r²SCAN+D3 run on monoclinic Al₂SbAsTe₆ (space group Pm) finished: mass density = 5.28 g/cm^3
r²SCAN+rVV10 run on orthorhombic EuBrCl (space group Pnma) finished: mass density = 5.65 g/cm^3, energy relative to competing phases = -29 meV per atom, cohesive energy E_c = 4.35 eV per atom
r2SCAN run on orthorhombic Ca₂Pd₂Cd (space group Immm) finished: mass density = 5.96 g/cm^3, energy relative to competing phases = -20 meV per atom, density of states at the Fermi energy = 0.40 per eV per atom
r²SCAN+rVV10 run on K6TlP3 (space group P1) finished: mass density = 2.77 g/cm^3, cohesive energy E_c = 2.23 eV per atom
r2SCAN run on tetragonal FeAu (space group P4/mmm) finished: mass density = 13.93 g/cm^3, energy relative to competing phases = 111 meV per atom, cohesive energy E_c = 3.93 eV per atom, density of states at the Fermi energy = 0.53 per eV per atom
PBE run on post-perovskite NaIrO₃ finished: mass density = 7.50 g/cm^3, energy relative to competing phases = -75 meV per atom, cohesive energy E_c = 4.62 eV per atom, density of states at the Fermi energy = 0.52 per eV per atom
PBEsol run on orthorhombic YPtGe (space group Imm2) finished: mass density = 10.38 g/cm^3, density of states at the Fermi energy = 0.64 per eV per atom
r2SCAN run on orthorhombic RbLa₂CuS₄ (space group Cmcm) finished: mass density = 4.34 g/cm^3, energy relative to competing phases = -16 meV per atom, cohesive energy E_c = 4.99 eV per atom
r²SCAN+rVV10 run on rhombohedral cesium germanium bromide (space group R3m) finished: mass density = 4.24 g/cm^3, energy relative to competing phases = -28 meV per atom, cohesive energy E_c = 3.10 eV per atom
r2SCAN run on full-Heusler Co₂FeGe finished: mass density = 8.82 g/cm^3, cohesive energy E_c = 4.70 eV per atom, density of states at the Fermi energy = 0.151 per eV per atom
r2SCAN run on orthorhombic TlV₂O₅ (space group Pmmn) finished: mass density = 5.29 g/cm^3, energy relative to competing phases = 10 meV per atom, cohesive energy E_c = 5.51 eV per atom
r²SCAN+U+rVV10 run on VBr3 (space group C2/m) finished: mass density = 4.35 g/cm^3, energy relative to competing phases = 7 meV per atom [measured: VBr3 (R-3): density 4.41 g/cm³ (X-ray density)]
PBE run on orthorhombic PdPt₄Ga₃ (space group Cmmm) finished: mass density = 14.98 g/cm^3, cohesive energy E_c = 4.79 eV per atom, density of states at the Fermi energy = 0.31 per eV per atom
r2SCAN run on tetragonal BaPbAs (space group P4/nmm) finished: mass density = 6.52 g/cm^3, cohesive energy E_c = 3.47 eV per atom, density of states at the Fermi energy = 0.38 per eV per atom
r²SCAN+rVV10 run on monoclinic NaNiMnO₄ (space group P2₁/m) finished: mass density = 4.33 g/cm^3, energy relative to competing phases = -8 meV per atom, cohesive energy E_c = 4.75 eV per atom
r²SCAN+rVV10 run on orthorhombic PbSnO₂ (space group Imma) finished: mass density = 7.97 g/cm^3, energy relative to competing phases = 97 meV per atom, cohesive energy E_c = 4.43 eV per atom
r2SCAN run on zinc blende cobalt(II) oxide (space group F4̄3m) finished: mass density = 5.46 g/cm^3, cohesive energy E_c = 4.90 eV per atom [measured: CoO (Fm-3m): density 6.47 g/cm³ (293 K), cohesive energy 937 kJ/mol (heats of formation)]
r²SCAN+rVV10 run on AlBSe3 (space group Cc) finished: mass density = 4.54 g/cm^3, cohesive energy E_c = 4.16 eV per atom
PBE run on hexagonal LaIrSi (space group P6₃/mmc) finished: mass density = 9.06 g/cm^3, energy relative to competing phases = 61 meV per atom, cohesive energy E_c = 6.30 eV per atom, density of states at the Fermi energy = 0.79 per eV per atom
r²SCAN+rVV10 run on orthorhombic PdSnTe (space group Pca2₁) finished: mass density = 8.39 g/cm^3, energy relative to competing phases = 16 meV per atom, cohesive energy E_c = 3.92 eV per atom, density of states at the Fermi energy = 0.171 per eV per atom
PBE run on hexagonal Hf₃W₂Co₃B (space group P6₃/mcm) finished: mass density = 13.55 g/cm^3, energy relative to competing phases = 170 meV per atom, cohesive energy E_c = 6.61 eV per atom, density of states at the Fermi energy = 0.84 per eV per atom
r2SCAN run on tetragonal MgOsGe₂ (space group P4₂/mnm) finished: mass density = 8.40 g/cm^3, energy relative to competing phases = 139 meV per atom, cohesive energy E_c = 4.42 eV per atom
r2SCAN run on triclinic Mg₂Co₂O(OH)₇ (space group P1) finished: mass density = 3.44 g/cm^3, energy relative to competing phases = 39 meV per atom, cohesive energy E_c = 4.24 eV per atom
r2SCAN run on orthorhombic LuAu (space group Cmcm) finished: mass density = 13.90 g/cm^3, cohesive energy E_c = 4.81 eV per atom, density of states at the Fermi energy = 0.68 per eV per atom